[HSE06+D3] HgB₂C₈N₈ (P3̄m1), (0001) biaxial strain, ε = +3%: computed band gap = 6.57 eV
[rVV10] rhombohedral Se (R3̄), at 8 GPa (remark: without LO-TO splitting): highest zone-center phonon frequency = 195 cm-1; vs experimental value: Se (trigonal, P3121) at ambient pressure: highest zone-centre phonon = 237 cm⁻¹ (A1 Raman)
[r²SCAN] CsYTe2 (R3m): formation energy = -1.67 eV/atom
[r²SCAN] Zr3GeO8 (Pmmm): static dielectric constant = 34.2
[N12-SX] FrCsAgAlCl₆ (F4̄3m): computed smallest direct gap = 3.628 eV
[HSE] KRbCdSnCl₆ (R3): computed smallest direct gap = 3.659 eV
[PET-OMat-S (machine-learned potential)] Sc₃WZn₂ (P4/mmm): volume = 18.8 Å³/atom
[optB88-vdW] YTaB4 (P6/mmm): density of states within about 0.2 eV of the Fermi level = 0.150 states/eV per atom
[MACE-MPA-0 (machine-learned potential)] BeMg₃Te₄ (I4̄2m): volume = 31.1 Å³/atom
[PET-OMAD-S+D3(BJ) (machine-learned potential)] Zn₅Se₄Te (Imm2): formation energy = -0.53 eV/atom
[HISS+SOC] TaRuIrCo (Pmmm): computed band gap = 0.00 eV
[HSE] CuZn2BS4 (I-4): volume = 16.9 Å³/atom
[r²SCAN] Ba₂CaPbS₄ (P2/m): lowest optical phonon at the zone centre (negative if imaginary) = 42.41 cm⁻¹, mean electronic relative permittivity = 5.566, long-wavelength refractive index (mean over directions) = 2.359
[GGA-PBEsol] MgTiPtZn (F4̄3m): density of states within about 0.2 eV of the Fermi level = 0.484 states/eV per atom, mean Fermi velocity = 2.909 10⁵ m/s, shear modulus (Hill average) = 53.02 GPa, Young's modulus (Hill average) = 140.5 GPa, elastic constant C11 = 164.9 GPa, elastic constant C12 = 118.6 GPa
[r²SCAN] LiBaIrH₆ (F4̄3m): mean electron effective mass = 0.62 m_e
[DFT-LDA] MgSc₂Cd (P4/mmm), same cell size and shape as MgSc₂In: density of states within about 0.2 eV of the Fermi level = 1.129 states/eV per atom, mean Fermi velocity = 2.897 10⁵ m/s